Computed values

Within rev-vdW-DF2, CH3CHCC on Co/Si-terminated CoSi2(110) (remark: this method missed its lab check) is found to have a formation energy (reference species: CH4(g), H2(g)) of 4.61 eV.

Within r²SCAN+rVV10//rev-vdW-DF2, adsorbed CH3CNHCH3 on Ir(111) (remark: the same calculation in rev-vdW-DF2 missed its lab check) is found to have a formation energy relative to CH4(g), NH3(g) and H2(g) of 1.39 eV.

O at an interstitial site in low-density amorphous InGaZnO4, ρ = 5.53 g cm⁻³ (at a site where it rests at charge 0 as a peroxide ion, with O bonded to Zn at 2.09 Å, In at 2.12 Å, and O bonded to Zn at 2.14 Å, In at 2.15 Å, Fermi level at the conduction band minimum, against ½O2) was studied in HSE06 (remark: a learned potential made the glass; not checked against measurements, and a related check on crystals missed; one site in one model), where its charged-state formation energy (q = 0) equals 0.90 eV and its charged-state formation energy (q = -2) equals -1.95 eV.

Within r²SCAN+rVV10//rev-vdW-DF2, SiH2 adsorbed on Rh(111) (remark: the same calculation in rev-vdW-DF2 missed its lab check; a bond is so stretched that an adsorbate may be little more than its pieces; some starts fell apart, so it may be short-lived; the slab's lower magnetic state isn't used) is found to have a formation energy (reference species: SiH4(g), H2(g)) of -2.01 eV.

ring-C6 adsorbed on Ru/Si-terminated CsCl-type RuSi(110) (ring-C6: a ring of bare carbon atoms) was studied in optB88-vdW//rev-vdW-DF2 (remark: the same calculation in rev-vdW-DF2 missed its lab check; the surface itself rearranges), where its formation energy (reference species: CH4(g), H2(g)) equals 11.41 eV.

Within rev-vdW-DF2, SiCl2OCH(CH3)2 adsorbed on Si-terminated C49-TiSi2(021) (axes a < c < b) (remark: this method missed its lab check) is found to have a formation energy, gas references CH4, H2O, SiH4, HCl and H2 of -1.49 eV.

Within RPBE//rev-vdW-DF2, atomic N adsorbed on Mo/N-terminated β-Mo2N(001) (remark: the same calculation in rev-vdW-DF2 missed its lab check) is found to have a formation energy (reference species: NH3(g), H2(g)) of 0.00 eV.

HCO adsorbed on the nitrogen-terminated (10-11) face of epsilon-phase TaN was studied in rev-vdW-DF2 (remark: this method missed its lab check), where its formation energy relative to CH4(g), H2O(g) and H2(g) equals -0.61 eV.

Within r2SCAN, a neutral Ni vacancy in NiSi (Pnma) (remark: not checked against measurements) is found to have an E_f (bulk Ni reference) of 2.06 eV.

Ru(CH3CH)Cp(CO)2 adsorbed on Ru(10-15) was studied in r²SCAN+rVV10//rev-vdW-DF2 (remark: the same calculation in rev-vdW-DF2 missed its lab check; some starts fell apart, so it may be short-lived), where its ΔE_form (ref. Ru(s), CH4(g), H2O(g), H2(g)) equals 8.61 eV.

Ni(CH2CHCH2)Cp adsorbed on Al/Ni-terminated NiAl(110) precovered with 3.2 I per nm² (0.94 nm² cell) was studied in rev-vdW-DF2 (remark: this method missed its lab check on clean surfaces), where its formation energy (against Ni(CH2CHCH2)Cp(g)) equals -0.68 eV and its adsorption energy relative to that on the clean surface (positive = destabilized) equals -0.08 eV.

Within rev-vdW-DF2, c-CCHCHCHCHCH/Cu(111) (remark: this method missed its lab check) is found to have a formation energy (reference species: CH4(g), H2(g)) of 6.91 eV.